DFT results

compound; space group; case; theory; remark; ∫(ρ↑ − ρ↓) dV over the atom's Voronoi cell [electrons]
diamond cubic Si; Fd-3m; vacancy of Si, charge +1, spin 1/2, about D2d symmetry, nucleus: Si with 4 Si at 2.35 to 2.39 Å, 3.9 Å from the atom with the most spin, mean of 8 alike; PBEsol on HSE06 geometries; "the ground state is unsure; may not be the lowest state of this charge; not fully relaxed; not the lowest state that a search found"; 0.014
4H-SiC; -; Mn(Si), 4H polytype, charge -1, spin 2, on the quasi-cubic site of Si, about Cs symmetry, nucleus: Si with 4 C at 1.85 to 1.90 Å, 3.12 Å from the atom with the most spin, mean of 2 alike; r²SCAN on HSE06 geometries; -; 0.021